Simulation summary

MgO(100) slab, bare before O was replaced by 2 F at 0.7 per nm², recoil ejection of F from the surface, F recoil perpendicular to and away from the surface, site 1.86 Å below the outermost atom, 5 F–Mg surface bonds, cell area 1.41 nm², 0 K by r2SCAN molecular dynamics (remark: not checked against measurements) → estimated outward kinetic energy of the ejected F atom after a recoil of 15.3 eV 0.60 eV
hydrogen-terminated silicon (110) surface (one H per topmost atom) after uptake of 0.8 HF per square nanometer, recoil ejection of F from the surface, F knocked outward at 0° to the surface normal, no atom higher, 1 F-Si bond to the substrate, 1.25 nm² supercell at 0 K by r2SCAN molecular dynamics (remark: not checked against measurements) → estimated outward kinetic energy of the ejected F atom after a recoil of 7.243 eV 0.25 eV, estimated outward kinetic energy of the ejected F atom after a recoil of 8.804 eV 2.05 eV